* tetragonal barium titanate (110) on a tetragonal manganese(II) fluoride (100) substrate: r2SCAN+rVV10 with HSE06 band edges valence-band offset (BaTiO3 minus MnF2) -0.501 eV, conduction-band offset (BaTiO3 minus MnF2) -2.03 eV
* P4/nmm SnO(001) on R-3m NiBr2(0001): r2SCAN+rVV10 with HSE06 band edges valence-band offset (SnO minus NiBr2) 1.89 eV, conduction-band offset (SnO minus NiBr2) -1.15 eV
* Cmcm AgCuS(100) on P3121 Se(10-10): r2SCAN+rVV10 with HSE06 band edges valence-band offset (AgCuS minus Se) 0.617 eV, conduction-band offset (AgCuS minus Se) 0.171 eV
* hexagonal Ba4Ta2O9(0001) on a monoclinic SrBiO3(011) substrate: r2SCAN+rVV10 with HSE06 band edges valence-band offset (Ba4Ta2O9 minus SrBiO3) -1.65 eV, conduction-band offset (Ba4Ta2O9 minus SrBiO3) 2.86 eV
* orthorhombic ZnO2H2(001) on a cubic cadmium telluride (110) substrate: r2SCAN+rVV10 with HSE06 band edges valence-band offset (ZnO2H2 minus CdTe) -2.38 eV, conduction-band offset (ZnO2H2 minus CdTe) 1.26 eV
* tetragonal lead titanate (100) on a cubic magnesium aluminate (100) substrate: r2SCAN+rVV10 with HSE06 band edges valence-band offset (PbTiO3 minus MgAl2O4) 1.89 eV, conduction-band offset (PbTiO3 minus MgAl2O4) -2.52 eV
* rhombohedral thorium(IV) nitride (0001) on a hexagonal tungsten diselenide (0001) substrate, lattice match 2: r2SCAN+rVV10 with HSE06 band edges valence-band offset (Th3N4 minus WSe2) 0.103 eV, conduction-band offset (Th3N4 minus WSe2) 0.922 eV
* F-43m CdS(110) on I-42d CuGaSe2(101): r2SCAN+rVV10 with HSE06 band edges valence-band offset (CdS minus CuGaSe2) -0.816 eV, conduction-band offset (CdS minus CuGaSe2) -0.0697 eV [measured: the interface of CdS with CuGaSe2: valence band offset 0.9 eV (in size, core-level XPS)]
* R-3m RbTmS2(0001) on P21/m Zn3Mo2O9(001): r2SCAN+rVV10 with HSE06 band edges (remark: 4f levels left out) valence-band offset (RbTmS2 minus Zn3Mo2O9) 3.68 eV, conduction-band offset (RbTmS2 minus Zn3Mo2O9) 2.45 eV
* trigonal beryllium fluoride (10-11) on a cubic zinc selenide (110) substrate: r2SCAN+rVV10 with HSE06 band edges valence-band offset (BeF2 minus ZnSe) -6.32 eV, conduction-band offset (BeF2 minus ZnSe) 2.41 eV
* F-43m ZnS(110) on Cc Cu2GeS3(010): r2SCAN+rVV10 with HSE06 band edges valence-band offset (ZnS minus Cu2GeS3) -1.48 eV, conduction-band offset (ZnS minus Cu2GeS3) 0.695 eV
* tetragonal tin dioxide (100) on a tetragonal barium titanate (110) substrate: r2SCAN+rVV10 with HSE06 band edges valence-band offset (SnO2 minus BaTiO3) -0.594 eV, conduction-band offset (SnO2 minus BaTiO3) -1.03 eV
* P63/m PrBr3(10-10) on R-3m RbTmS2(10-14): r2SCAN+rVV10 with HSE06 band edges (remark: 4f levels left out) valence-band offset (PrBr3 minus RbTmS2) -1.23 eV, conduction-band offset (PrBr3 minus RbTmS2) -0.104 eV
* tetragonal KGa3(110) on a cubic indium phosphide (111)B substrate: r2SCAN+rVV10 with HSE06 band edges valence-band offset (KGa3 minus InP) 0.826 eV, conduction-band offset (KGa3 minus InP) -0.0372 eV
* orthorhombic CsS(011) on an orthorhombic calcium bromide (110) substrate: r2SCAN+rVV10 with HSE06 band edges valence-band offset (CsS minus CaBr2) 4.40 eV, conduction-band offset (CsS minus CaBr2) 1.22 eV
* cubic barium zirconate (100) on a cubic magnesium selenide (100) substrate: r2SCAN+rVV10 with HSE06 band edges valence-band offset (BaZrO3 minus MgSe) -2.23 eV, conduction-band offset (BaZrO3 minus MgSe) -0.0881 eV
* silicon carbide (100) [F-43m] on a tetragonal AgYTe2(001) substrate: r2SCAN+rVV10 with HSE06 band edges valence-band offset (SiC minus AgYTe2) -1.50 eV, conduction-band offset (SiC minus AgYTe2) -0.710 eV
* Ama2 Sr2SnS4(100) on Fm-3m PbSe(110): r2SCAN+rVV10 with HSE06 band edges valence-band offset (Sr2SnS4 minus PbSe) -1.87 eV, conduction-band offset (Sr2SnS4 minus PbSe) 1.41 eV
* I-4 ZnIn2Se4(100) on P-4m2 InGaAs2(001) [zincblende (100)]: r2SCAN+rVV10 with HSE06 band edges valence-band offset (ZnIn2Se4 minus InGaAs2) -1.02 eV, conduction-band offset (ZnIn2Se4 minus InGaAs2) 0.234 eV
* tetragonal CaZnF4(001) on a cubic Sr3BiN(100) substrate: r2SCAN+rVV10 with HSE06 band edges valence-band offset (CaZnF4 minus Sr3BiN) -7.34 eV, conduction-band offset (CaZnF4 minus Sr3BiN) -0.240 eV
* Pnma MoO3(100) on Pnma BiCuS2(001): r2SCAN+rVV10 with HSE06 band edges valence-band offset (MoO3 minus BiCuS2) -2.26 eV, conduction-band offset (MoO3 minus BiCuS2) -0.255 eV
* monoclinic copper germanium sulfide (010) on a cubic indium arsenide (110) substrate: r2SCAN+rVV10 with HSE06 band edges valence-band offset (Cu2GeS3 minus InAs) 0.261 eV, conduction-band offset (Cu2GeS3 minus InAs) 1.20 eV
* rhombohedral Ag3AsSe3(11-20) on a tetragonal Ba2HfS4(110) substrate: r2SCAN+rVV10 with HSE06 band edges valence-band offset (Ag3AsSe3 minus Ba2HfS4) 1.10 eV, conduction-band offset (Ag3AsSe3 minus Ba2HfS4) 0.823 eV
* tetragonal XeIF7(001) on a cubic silicon(100) substrate: r2SCAN+rVV10 with HSE06 band edges valence-band offset (XeIF7 minus Si) -2.22 eV, conduction-band offset (XeIF7 minus Si) 1.36 eV